crystal  symmetry  theory  result
intermetallic Sc2Co3Ru  P63/mmc  r²SCAN  ε″ (interband, 3 eV) 19; ε″ (interband, 5 eV) 8.5
intermetallic YbCu4Al8  I4/mmm  r²SCAN  shear modulus G 75.4 GPa; Young's modulus (Y) 184 GPa; Poisson's coefficient ν 0.22; ρ_calc 5.52 g/cm3; bulk modulus of elasticity 111 GPa; AU 0.02
ZnZr(SO4)3  R3c  r2SCAN shifted to the HSE06 gap  static index of refraction (electronic only) 1.62; high-frequency dielectric constant 2.61; index of refraction at 589 nm 1.63; double refraction at long wavelengths 0.007; Δn(589 nm) 0.008; Abbe no. 49
Mn3Nb(PO4)4  P1  r2SCAN+U  shear modulus G 35.3 GPa; Young's modulus (Y) 83.7 GPa; Poisson's coefficient ν 0.18; ρ_calc 3.58 g/cm3; bulk modulus of elasticity 43.8 GPa; AU 0.81